Q: What does r2SCAN + spin-orbit coupling give for ordered Hg0.8Zn0.2Te [R3m] (remark: The undoped crystal's own electrons and holes change the coefficient by 10 μV/K or more up to 10¹⁹ per cm³ at 300 K, up to 10¹⁹ at 600 K and up to 10²⁰ at 900 K, and the second set's often at heavier doping and lower temperature too. Those values, of which some even have their sign reversed, hang on the overlap, and on giving electrons and holes the same relaxation time. r2SCAN can close a real gap)?
A: The S_undoped(300 K) is -51 uV/K, the S_undoped(600 K) is -62 uV/K and the S_undoped(900 K) is -61 uV/K.

Task: estimate the r2SCAN + spin-orbit coupling result for electrons in Sb2OSeS [C2/m].
Answer: maximum S²σ/τ at 300 K 9.7 ×10¹⁰ W/(m K² s), maximum S²σ/τ at 600 K 23 ×10¹⁰ W/(m K² s) and maximum S²σ/τ at 900 K 34 ×10¹⁰ W/(m K² s)

Task: estimate the r2SCAN + spin-orbit coupling result for valence-band holes in HgSnSe [P3m1] (remark: The undoped crystal's own electrons and holes change the coefficient by 10 μV/K or more up to 10²⁰ per cm³ at 300 K, up to 10²¹ at 600 K and up to 10²¹ at 900 K, and the second set's often at heavier doping and lower temperature too. Those values, of which some even have their sign reversed, hang on the overlap, and on giving electrons and holes the same relaxation time. r2SCAN can close a real gap. HSE06 gives these bands no gap).
Answer: maximum S²σ/τ at 300 K 4.6 ×10¹⁰ W/(m K² s), maximum S²σ/τ at 600 K 13 ×10¹⁰ W/(m K² s) and maximum S²σ/τ at 900 K 17 ×10¹⁰ W/(m K² s)

Task: estimate the HSE06 + spin-orbit coupling result for conduction-band electrons in SrAg2Se2 [P-3m1].
Answer: maximum S²σ/τ at 300 K 1.5 ×10¹⁰ W/(m K² s), maximum S²σ/τ at 600 K 4.2 ×10¹⁰ W/(m K² s) and maximum S²σ/τ at 900 K 7.5 ×10¹⁰ W/(m K² s)

Q: What does r²SCAN give for CoNi3Si4 [P21/m]?
A: The mean atomic volume is 11.8 Å³ per atom.

Q: What does r2SCAN+U give for MnV2(PO4)3 [C2/c] (remark: has imaginary modes; may be too low, without LO-TO splitting)?
A: The maximum phonon wavenumber is 1073 cm^-1.

Q: What does r2SCAN + spin-orbit coupling give for valence-band holes in aluminum oxide [C2/m]?
A: The Seebeck coefficient at 600 K and a carrier concentration of 1e+18 cm⁻³ is 732 uV/K, the Seebeck coefficient at 600 K and a carrier concentration of 1e+19 cm⁻³ is 533 uV/K, the Seebeck coefficient at 600 K and a carrier concentration of 1e+20 cm⁻³ is 336 uV/K and the Seebeck coefficient at 600 K and a carrier concentration of 1e+21 cm⁻³ is 146 uV/K.

Task: estimate the HSE06 + spin-orbit coupling result for valence-band holes in BaSi2P2 [P42mc].
Answer: Seebeck coefficient at 900 K and a carrier concentration of 1e+18 cm⁻³ 499 uV/K, Seebeck coefficient at 900 K and a carrier concentration of 1e+19 cm⁻³ 305 uV/K, Seebeck coefficient at 900 K and a carrier concentration of 1e+20 cm⁻³ 138 uV/K and Seebeck coefficient at 900 K and a carrier concentration of 1e+21 cm⁻³ 70 uV/K